Calculations on SiH2Cl2 adsorbed on GaN(10-10), with one OH on each top Ga and one H on each top N (coverage 1.01 per nm², reacted: split into SiOH3Cl (with OH from the surface, unbound) and Cl (on Ga), 1 Si-Cl bond opened) with HSE06-D3//r2SCAN+rVV10 (remark: not checked against measurements; other products may be lower) yield a reactive adsorption energy from the gas (negative if exothermic) of -1.59 eV.

With ωB97M-V//r2SCAN+rVV10, we obtain for SiH3(NMe2) adsorbed on zinc-blende ZnS(110), with one H2S for each top Zn, a third of them split into SH and H (coverage 0.82 per nm², reacted: SiC2H10N (with H from the surface, unbound)) (remark: not checked against measurements; the surface is metastable, as it has a lower form; other products may be lower) a reactive adsorption energy from the gas (negative if exothermic) of -0.92 eV.

With rev-vdW-DF2//r2SCAN+rVV10, we obtain for WF6 adsorbed on bare amorphous HfO2 (coverage 0.84 per nm², reacted: split into WF5 (on Hf and O) and F (on Hf), 1 W-F bond opened) (remark: not checked against measurements; one small patch, and a learned potential made the glass; other products may be lower) a reactive adsorption energy from the gas (negative if exothermic) of -2.64 eV.

With RPBE-D3//r2SCAN+rVV10, we obtain for iPrOH adsorbed on bare β-Si3N4(0001) (coverage 0.67 per nm², reacted: split into C3H7O (on Si) and H (on N), 1 O-H bond opened) (remark: not checked against measurements; the surface is metastable, as it has a lower form; other products may be lower) a reactive adsorption energy from the gas (negative if exothermic) of -3.49 eV.

With rev-vdW-DF2, we obtain for H2 adsorbed on the clean Ni(111) surface (coverage 1.20 per nm², reacted: split into 2 × H (on Ni), 1 H-H bond opened) (remark: the same calculation in r2SCAN+rVV10 missed its lab check; other products may be lower) a reactive adsorption energy from the gas (negative if exothermic) of -1.04 eV.

Calculations on SrO-terminated tetragonal SrTiO3(001), hydroxylated with 3.3 two-Sr-bridging OH and 3.3 lattice OH per nm², with O3 adsorbed (coverage 0.83 per nm², reacted: split into O2 (on Sr) and O (on O and Sr), 1 O-O bond opened) with r2SCAN+rVV10 (remark: not checked against measurements; the real surface's reconstruction is left out; the surface is metastable, as it has a lower form; other products may be lower) yield a reactive adsorption energy from the gas (negative if exothermic) of -1.39 eV.

With r2SCAN+rVV10, we obtain for ZrCp(NMe2)3 adsorbed on bare θ-TaN(0001), ending in Ta (coverage 1.12 per nm², reacted: split into ZrC11H22N3 (on Ta) and H (on Ta), 4 Zr-C and 2 C-H bonds opened and 1 Zr-H bond formed) (remark: this method missed its lab check; the surface is metastable, as it has a lower form; other products may be lower) a reactive adsorption energy from the gas (negative if exothermic) of -7.09 eV.

With rev-vdW-DF2, we obtain for adsorbed O3 on the clean (001) face of tetragonal W2N (isostructural with β-Mo2N) (coverage 0.68 per nm², reacted: split into 3 × O (on W), 2 O-O bonds opened) (remark: the same calculation in r2SCAN+rVV10 missed its lab check; the surface is metastable, as it has a lower form; other products may be lower) a reactive adsorption energy from the gas (negative if exothermic) of -12.51 eV.

With RPBE-D3//r2SCAN+rVV10, we obtain for XeF2 adsorption on clean P4_2/mnm TiO2(110) (coverage 0.87 per nm², reacted: split into Xe (on Ti) and 2 × F (on Ti), 2 Xe-F bonds opened) (remark: not checked against measurements; depends on the slab's thickness; other products may be lower) a reactive adsorption energy from the gas (negative if exothermic) of -1.80 eV.

With HSE06-D3//r2SCAN+rVV10, we obtain for SiHCl3 adsorbed on Si0.5Ge0.5(100), with OH on each dimer's Si and H on its Ge, on alternate sides of the row (coverage 0.82 per nm², reacted: split into SiOHCl3 (with OH from the surface, unbound) and H (on Si), 1 Si-H bond opened) (remark: not checked against measurements; one random arrangement of the alloy; other products may be lower) a reactive adsorption energy from the gas (negative if exothermic) of -1.10 eV.

With ωB97M-V//r2SCAN+rVV10, we obtain for BCl3 on hydroxyl-covered α-Al2O3 (0001) with μ1-OH and bridging OH densities of 5.1 and 5.1 nm⁻², respectively (coverage 0.73 per nm², reacted: split into BCl2 (on O) and Cl (on Al), 1 B-Cl bond opened) (remark: not checked against measurements; other products may be lower) a reactive adsorption energy from the gas (negative if exothermic) of -2.31 eV.

Calculations on BCl3 adsorption on GaAs(110) bearing Ga–OH and As–H terminations, one per top atom (coverage 0.74 per nm², reacted: split into BOHCl2 (with OH from the surface, unbound) and Cl (on Ga), 1 B-Cl bond opened) with r2SCAN+rVV10 (remark: not checked against measurements; the surface is metastable, as it has a lower form; other products may be lower) yield a reactive adsorption energy from the gas (negative if exothermic) of -2.28 eV.